First-principles data

clean Ru(0001) surface, reaction RuO4 → RuO3* + O* at a full inhibitor layer of pyridine (bound by pyridine → pyridine*; 2.5 per nm²), less one molecule per cell,, 1.57 nm² supercell by rev-vdW-DF2//r2SCAN+rVV10 (remark: not checked against measurements; its electronic state is in doubt) => reaction energy (from the separated reactants to the adsorbed products) -4.96 eV
Cu(100), with half a layer of Cl in fourfold hollows (c(2×2)), reaction SiMe3(NMe2) → C5H14NSi* + H* (by C-H scission, with the H going to the surface's Cl; SiMe3(NMe2) = (dimethylamino)trimethylsilane), 1.01 nm² supercell by r2SCAN+rVV10 (remark: this method missed its lab check on barriers) => activation barrier (from the adsorbed state) 2.20 eV, transition-state energy (relative to the separated reactants) 1.62 eV
gas-phase dissociation TaCl4(acac)⁺ → TaCl3(acac)⁺ + Cl, acac: acetylacetonato by ωB97M-V//ωB97X-D3(BJ) (remark: not checked against measurements) => dissociation energy at 0 K 1.06 eV
one Ir atom on free-standing monolayer 1T-SnS2 with two S vacancies, one in each face and as close as they can be by HSE06+rVV10 on r2SCAN+rVV10 geometries (remark: not checked against measurements) => barrier to pass through the sheet from where it lands 2.54 eV
the aqueous cleavage of the Si-Si bond of SiH2(SiH3)-SiH3 (a cluster model of silicon) by HF2⁻, 3 further explicit waters, etchant at 1 mol/L, associative path by ωB97M-V/C-PCM//B3LYP-D4 (remark: this method missed its lab check) => Gibbs energy of the reactant complex relative to the separated reactants (25 °C) 35.4 kJ/mol, Gibbs energy of the first transition state relative to the separated reactants (Si-F forms and 2 H transfers, 25 °C) 74.9 kJ/mol, Gibbs energy of the first intermediate relative to the separated reactants (adduct, 25 °C) 64.7 kJ/mol, Gibbs energy of the second intermediate relative to the separated reactants (with the bond broken and a new group on the center, 25 °C) 96.9 kJ/mol, Gibbs energy of the third intermediate relative to the separated reactants (with the bond broken and a new group on the center, 25 °C) 105.6 kJ/mol, Gibbs energy of the fourth transition state relative to the separated reactants (2 H transfers, 25 °C) 103.8 kJ/mol
cubic Rh (space group No. 225), molybdenum replacing rhodium at the 60-degree (1/2)⟨110⟩ dislocation, slip vector 1/2⟨110⟩ on (111), line sense along ⟨110⟩, one defect per 8.0 Å of dislocation length by DFT-PBEsol => distance from Mo to its nearest atom (at the core) 2.6 Å, Löwdin charge of Mo (at the core) 0.28 e, distance of its best site from the core's centre 3.7 Å, excess Voronoi volume of its best site in the clean core 3.4 %
2×1 reconstruction of Si(100) with one H at each end of every dimer, ordered monolayer of the alkyne C12H5F17 (Si-H* + R-C≡CH → Si-CH=CHR*, R = 1H,1H,2H,2H-perfluorodecyl) by r2SCAN+rVV10 on rev-vdW-DF2 geometries (remark: not checked against measurements; a small difference, which magnifies errors) => reaction energy per added molecule (on going from 2.26 to 3.38 per nm², negative if favourable) -3.1 eV
amorphous In-Ga-Zn oxide (In:Ga:Zn = 5:1:6), O atom (of a hydroxyl; neighbours In at 2.10 Å (which has 4 O), In at 2.26 Å (6 O); H at 0.979 Å; 0.98 Å from the defect) at interstitial H (charge +1; as a hydroxyl; nearest metals Zn at 2.5 Å, Zn at 2.6 Å, In at 2.6 Å, In at 2.6 Å and In at 2.8 Å) by LAK ΔSCF on r2SCAN geometries (remark: a learned potential made the glass; without the cell's charged background, about 0.2 eV higher per unit of positive charge) => core-level O 1s binding-energy shift (relative to its element's mean in the defect-free film) 2.01 eV